r²SCAN run on ZnGeN₂ [Pmc2₁], temperature: 300 finished: largest principal value of the r2SCAN BTE lattice thermal conductivity tensor at 300 K = 84.37 W/(m K), isotropic average of the lattice thermal conductivity tensor at 300 K without isotopic disorder (phonon Boltzmann equation, r2SCAN meta-GGA) = 80.52 W/(m K), 4ph scattering rate Γ_4ph normalised by the total rate for heat-carrying modes at 300 K (BTE with r2SCAN force constants) = 3.9 %, cutoff MFP giving half of the total lattice thermal conductivity at 300 K by the BTE with the r2SCAN meta-GGA = 412.3 nm, a-axis lattice thermal conductivity at 300 K (r2SCAN, phonon BTE) = 84.37 W/(m K), lattice thermal conductivity along the b axis at 300 K (BTE, r2SCAN) = 59.75 W/(m K)
HSE06 run on KNaSi₂O₅ [P2₁/c] finished: computed bandgap energy = 6.51 eV
HSE06 run on BaMgPt2O6 [C2221] finished: computed smallest direct band-gap energy E_g,dir = 4.06 eV
r²SCAN run on cubic perovskite CaNiH₃ finished: absolute reflectance anisotropy between polarizations at 555 nm = 0 points
r²SCAN run on WRe₁₄Ru [P6̄m2] finished: cell volume per atom = 14.7 Å^3/atom
AMSET, without screening, in r2SCAN with spin-orbit coupling run on Co3RhSn3Ge3Te6 [R-3], temperature: 300, carriers: electrons, doping: 19 finished: AMSET-calculated electron mobility μ_e at 300 K = 43 cm²/Vs, AMSET-predicted Seebeck coefficient α at 300 K for 10¹⁹ cm⁻³ electron doping = -464 uV/K, AMSET-calculated power factor (PF) at 300 K, maximised over electron concentration = 42.7 μW/(cm K²)
Boltzmann equation in PET-MAD, on a structure that the potential relaxed and DFT didn't run on Pd₃Pt₃TeSe₄S [P4₂], temperature: 300 finished: off-diagonal share of the lattice thermal conductivity at 300 K in an MLIP-based BTE calculation = 5.08 %, 4ph share of the total scattering rate of heat-carrying phonons at 300 K (phonon BTE with an ML potential) = 10.5 %, MFP below which phonons contribute 50% of κ_lat at 300 K (ML potential, BTE) = 88.1 nm, lattice thermal conductivity along the a axis at 300 K from the Boltzmann transport equation with a machine learning interatomic potential = 4.01 W/(m K), κ_L along b at 300 K (BTE, MLIP) = 4.01 W/(m K), phonon thermal conductivity along the c axis at 300 K from the BTE with an ML potential = 3.68 W/(m K)
r²SCAN run on (1 0 1)-oriented LiGa₂Al surface [P4/mmm] finished: work function = 4.00 eV
HSE06+D3 run on Ba₂Mg₃CdAs₄ [P4̄m2] finished: magnetization M = 0.00 μ_B/atom
r²SCAN run on Mg2TaN3 [C2/m] finished: modulus of rigidity (G) = 149 GPa, Young's modulus of elasticity = 358 GPa
r2SCAN, for the best-conducting or the mean polarisation run on Mg₂SiB₆ [P6/mmm] finished: ħω_p of the lowest plasmon (most conductive polarisation or polarisation average) = 3.39 eV
r²SCAN run on (0001)-oriented Be₂GaN surface [P6₃/mmc] finished: surface formation energy = 0.70 J/m²
r²SCAN run on Zr6ReOs2 [I4/mcm] finished: magnetization M = 0.00 μ_B/atom
Boltzmann equation in the hybrid HSE06, with Mg's mass set to 58.7 run on MgNiO₂ [P4/mmm], temperature: 300, grain: 20, mass of: Mg, mass: 58.7 (remark: without scattering by spins) finished: average κ_L at 300 K (HSE06 BTE, one element's mass modified) = 36.22 W/(m K), maximum directional κ_lat at T = 300 K from the phonon BTE with HSE06 force constants and an artificial mass for one element = 37.60 W/(m K), lattice thermal conductivity along the least conductive direction at 300 K (BTE, HSE06, atomic mass of one element changed) = 33.45 W/(m K), κ_L,max/κ_L,min at 300 K (HSE06 phonon BTE, mass of one element altered) = 1.12, mean lattice thermal conductivity κ_l at 300 K from HSE06 Boltzmann transport, with all elements monoisotopic and one assigned a different mass = 37.58 W/(m K), lattice thermal conductivity along the a axis at 300 K from the Boltzmann transport equation using HSE06, with the mass of one element altered = 37.60 W/(m K)
r²SCAN run on Sc₂TcAg [P4/mmm] finished: modulus of rigidity (G) = 35 GPa, Young's modulus of elasticity = 95 GPa
r2SCAN+rVV10 run on LiAgAl₂Te₄ [I4̄] finished: density ρ = 4.72 g/cm3, signed distance to the hull of all other phases (positive above) = -1 meV per atom, E_coh per atom = 3.40 eV/atom